DFT results

Compound, Space group, System, Method, Remark, Result, experiment
Tl₂Cd₂CuO₆ (thallium cadmium copper oxide), "I4/mmm, #139", -, PBE, -, crystallographic density Dx 8.498 g cm⁻³; mean distance to the closest neighbouring atom 2.100 Å; unit cell dimension a 3.683 Å; cell length c 22.85 Å; mean Cd-site bond distance (CN = 13) 2.793 Å, -
HfV₂O₆ (hafnium vanadium oxide), "P-3m1, #164", -, PBE, doubtful, crystallographic density Dx 7.133 g cm⁻³, -
WMo₂Se₆ (tungsten molybdenum selenide), "P3m1, #156", -, rev-vdW-DF2, -, crystallographic density Dx 7.622 g cm⁻³; mean distance to the closest neighbouring atom 2.542 Å; unit cell dimension a 3.307 Å; cell length c 19.54 Å; mean Se-site bond distance (CN = 3) 2.542 Å, -
SrLuGaO₄ (strontium lutetium gallium oxide), "I4mm, #107", -, PBE, -, crystallographic density Dx 7.448 g cm⁻³; mean distance to the closest neighbouring atom 2.062 Å; unit cell dimension a 3.818 Å; cell length c 12.12 Å; mean Lu-site bond distance (CN = 9) 2.535 Å, -
Y2O3, P6/mmm, started as P321, PBEsol, -, crystallographic density Dx 4.129 g cm⁻³; mean distance to the closest neighbouring atom 2.275 Å; unit cell dimension a 5.889 Å; cell length c 3.024 Å; shortest Y–X distance (X any atom) 2.275 Å, "Y2O3 (Ia-3): density 5.055 g/cm³ (single crystal, 207 K)"
ordered Cd₀.₅Zn₀.₅O, "Cm, #8", -, PBEsol, -, crystallographic density Dx 6.247 g cm⁻³; mean distance to the closest neighbouring atom 2.018 Å; unit cell dimension a 5.854 Å; b lattice parameter 3.380 Å; cell length c 5.635 Å; β (conventional cell) 90.01 °, -
IrNiGeSi, "P2₁/m, #11", -, PBE, -, crystallographic density Dx 10.19 g cm⁻³; mean distance to the closest neighbouring atom 2.377 Å; unit cell dimension a 5.329 Å; b lattice parameter 3.533 Å; cell length c 6.086 Å; β (conventional cell) 90.08 °, -
SrAl₂SnO₆ (strontium aluminum tin oxide), "R32, #155", -, PBE, -, crystallographic density Dx 5.493 g cm⁻³; mean distance to the closest neighbouring atom 1.983 Å; unit cell dimension a 5.317 Å; cell length c 13.20 Å; mean Al-site bond distance (CN = 6) 1.944 Å, -